DFT results

When Mo5Ni4 [#139] is calculated with DFT (r2SCAN), the volume is 13.3 Å³/atom.
When La2CrAlO6 [#123] is calculated with mTASK (remark: not the ground state), the hole mass (harmonic mean over directions) is 1.648 m_e and the largest spin moment on one atom is 2.944 μB.
When HfMoW2O10 [#8] is calculated with MACE-MPA-0 (machine-learned potential), the lowest optical phonon at the zone centre (negative if imaginary) is 45.55 cm⁻¹.
When Zr2W2N3 [#12] (+0.8% uniaxial strain parallel to [100]) is calculated with hybrid DFT (HSE06), the computed band gap is 0.00 eV.
When PdRuSi2 [#99] is calculated with hybrid DFT (HSE06), the volume is 13.5 Å³/atom.
When Au2Ag2Sn3 [Amm2] is calculated with DFT (r2SCAN) (remark: doubtful: it includes the strain energy of another functional's geometry), the formation energy is 0.09 eV/atom.
When VTe2 [#160] is calculated with optPBE-vdW, the density of states within about 0.2 eV of the Fermi level is 0.286 states/eV per atom, the mean Fermi velocity is 1.718 10⁵ m/s, the spin polarisation near the Fermi level is -35.51 % and the largest spin moment on one atom is 1.025 μB.
We ran HSE06+D3(BJ) on chloranil (C6Cl4O2) (under 3 GPa pressure) and found that its computed band gap is 2.13 eV.
We ran DFT (r2SCAN) on LaScP2 [#166] and found that its density is 4.410 g/cm³, its mean distance to the nearest neighbour is 2.800 Å, its lattice constant a is 4.038 Å, its lattice constant c is 19.67 Å and its mean distance from the Sc site to its 6 nearest neighbours is 2.745 Å.
When CrPd2Rh [#123] is calculated with DFT (r2SCAN) (remark: doubtful), the volume is 14.4 Å³/atom.
We ran r²SCAN+D3(BJ) on Ba2SrBr6 [#189] and found that its volume is 32.2 Å³/atom.
We ran GFN1-xTB (tight binding) on hexagonal diamond Si [#194] (under +2.25% shear between [0001] and [1-100]) (remark: doubtful) and found that its mean electron effective mass is 0.34 m_e. Experiment gives unstrained Si (phase not stated) an electron mass of 0.19 m_e (lowest value of the anisotropic mass).
We ran HSE06+D3 on Bi3SbSe2Te4 [#6] ((010)-plane biaxial strain: -2%) and found that its volume is 31.1 Å³/atom.
We ran TPSS on HfAuZn4 [#191] (-1.6% uniaxial strain parallel to [0001]) and found that its density of states within about 0.2 eV of the Fermi level is 0.351 states/eV per atom.
We ran DFT (r2SCAN) on Mg2AlVO6 [#146] (remark: doubtful) and found that its mean electron effective mass is 2.32 m_e.
When MgTiS3 [#15] (at the lattice parameters of MgSiS3) is calculated with hybrid DFT (HSE06), the computed band gap is 2.26 eV.
We ran hybrid DFT (HSE06) on CaBeAsH [#156] (at the lattice parameters of CaBePH) and found that its elastic constant C33 is 126.0 GPa, its elastic constant C44 is 65.98 GPa, its Poisson's ratio (Hill average) is 0.202, its longitudinal speed of sound in a polycrystal is 6.805 km/s, its transverse speed of sound in a polycrystal is 4.159 km/s and its elastic Debye temperature is 574.1 K.
When Hf5C4N [#71] is calculated with hybrid DFT (HSE06), the density of states within about 0.2 eV of the Fermi level is 0.112 states/eV per atom.
We ran vdW-DF2 on CS2 [#136] (under 3 GPa pressure) and found that its volume is 22.6 Å³/atom.
We ran optPBE-vdW on MnZn2WO6 [#1] (all spins aligned parallel) and found that its net magnetic moment is 0.50 μB/atom.
We ran DFT (PBEsol) on VCo5Ga6 [Immm] and found that its density of states within about 0.4 eV of the Fermi level is 0.659 states/eV per atom, its spin polarisation near the Fermi level is 4.17 % and its largest spin moment on one atom is 1.480 μB.
When LaFeO3 [#74] ((001)-plane biaxial strain: -0.8%) is calculated with DFT (r2SCAN), the longest distance from La to its first shell of neighbours is 3.264 Å and the strain normal to the (001) plane is 0.548 %.
We ran r²SCAN+rVV10 on Hf2TiS6 [#162] and found that its shear modulus (Hill average) is 28.26 GPa, its Young's modulus (Hill average) is 68.85 GPa, its elastic constant C11 is 155.3 GPa, its elastic constant C12 is 31.02 GPa and its elastic constant C13 is 9.13 GPa.
We ran MS1 on Au4In3Sn3Sb2 [R3m] (remark: doubtful: it includes the strain energy of another functional's geometry) and found that its formation energy is -0.21 eV/atom.
When Zr2Rh [#139] is calculated with DFT (r2SCAN), the volume is 19.3 Å³/atom.
We ran hybrid DFT (HSE06) on stannite Ag2ZnSiSe4 ((001)-plane biaxial strain: -0.5%) and found that its strain normal to the (001) plane is 0.558 %.
When BaLi2GeSSe3 [#1] is calculated with BEEF-vdW, the computed smallest direct gap is 1.687 eV.
When MnAg2Ga [P4/mmm] (on the lattice of MnCu2Ga) is calculated with PBEsol+DMFT, the computed band gap is 0.00 eV.
When HfPtS3Te [#156] (+3% uniaxial strain parallel to [0001]) is calculated with TPSS (remark: doubtful), the hole mass (harmonic mean over directions) is 2.316 m_e.
When Ba4YAsO8 [#65] is calculated with DFT (PBEsol), the hole mass (harmonic mean over directions) is 2.429 m_e, the shear modulus (Hill average) is 51.39 GPa, the Young's modulus (Hill average) is 132.8 GPa, the Poisson's ratio (Hill average) is 0.292, the longitudinal speed of sound in a polycrystal is 5.274 km/s and the transverse speed of sound in a polycrystal is 2.856 km/s.
When Hf5CrCo4 [#123] is calculated with PET-OMat-S (machine-learned potential), the volume is 15.9 Å³/atom.
When MgSrO4 [#12] (under 12 GPa pressure) is calculated with TASK (remark: doubtful), the hole mass (harmonic mean over directions) is 1.357 m_e.